Calculated properties

ThOsH6 [R-3m] (P = 4 GPa) was studied in PBEsol+SOC, where its calculated Eg equals 1.92 eV.

La2NiZn [Fm-3m] was studied in HISS, where its calculated Eg equals 0.00 eV.

ScBi2O4Br [P4/mmm] was studied in rMS-RPBEl, where its calculated Eg equals 1.75 eV.

Within HSE, CaPbCdO2ICl [Cm] is found to have a calculated Eg of 3.93 eV.

Rb2SeBr4 [I4/mmm] was studied in evGW0@PBEsol, where its calculated Eg equals 4.41 eV.

Within HSE, Ti2CO [R3m] is found to have a calculated Eg of 0.00 eV.

Within PBEsol+D3, elpasolite K2NaInF6 is found to have a calculated Eg of 5.32 eV.

Within HSE, LaInF6 [Fm-3m] (+1% biaxial strain in the (001) plane) is found to have a calculated Eg of 8.08 eV.